First-principles data

## Mn1 Te4 Zn3 [P4̄3m]
DFT-HSE06 results
theoretical VBM–CBM gap: 2.40 eV

## rhombohedral indium(II) selenide
DD-r2SCANH with spin-orbit coupling results
theoretical VBM–CBM gap: 1.54 eV
experimental value: band gap = 1.32 eV (rhombohedral, indirect)

## HgPdS2 [C2/m]
DD-r2SCANH with spin-orbit coupling results
theoretical VBM–CBM gap: 1.51 eV

## Ca2 Hf1 Te4 [Cmmm]
r2SCAN+rVV10 results
theoretical VBM–CBM gap: 0.78 eV

## Al1 In1 La2 O6 [R3̄]
DFT-HSE06 results
theoretical VBM–CBM gap: 5.89 eV

## Au3 K3 Sb2 [R3̄m]
DFT-HSE06 results
theoretical VBM–CBM gap: 1.47 eV

## Na2ZnTiO4 [C2221]
DFT-HSE06 results
theoretical VBM–CBM gap: 5.08 eV

## Eu2 O2 Se1 [P3̄m1]
DFT-r2SCAN results
theoretical VBM–CBM gap: 0.00 eV